First-principles data

When gold on the silicon site near the Si4O5N2/silicon(001) interface (3.4 Å into the Si from interface 1) is calculated with r²SCAN (remark: one site in one model; shallow levels aren't counted), the energetically favored charge state with EF at the VBM of silicon is 0.00 e and the stable charge state at the Si CBM is -1 e.
We ran HISS on interstitial H near the interface of HfO2/SiO2 on Si(110) (1.8 Å into the amorphous SiO2 from interface 1, the upper (110) face of Si against SiO2, bonded to 1 O at charge +1, bonded to 1 Hf + 1 Si at charge -1) (remark: one site in one model; shallow levels aren't counted; its depth differs with its charge) and found that its energetically favored charge state with EF at the VBM of silicon is 1 e and its stable charge state at the Si CBM is -1 e.
When the oxygen vacancy with added NH near the interface of HfO2 on silicon(001) (0.3 Å into the amorphous HfO2 from interface 1, the upper (001) face of Si against HfO2) is calculated with r²SCAN (remark: one site in one model; shallow levels aren't counted; the passivant doesn't stay bonded at the defect; includes a wider rearrangement of the stack; its depth differs with its charge), the energetically favored charge state with EF at the VBM of silicon is 2 e and the stable charge state at the Si CBM is 0.00 e.
We ran TASK on a Si vacancy near the interface of SiO2 on Si(111) (4.9 Å into the Si from interface 1, at a site bonded to 4 Si) (remark: one site in one model; shallow levels aren't counted; a nearby site is lower; a lower state of another sort isn't counted; the defect moves or rebonds away from this site) and found that its energetically favored charge state with EF at the VBM of silicon is 0.00 e and its stable charge state at the Si CBM is -2 e.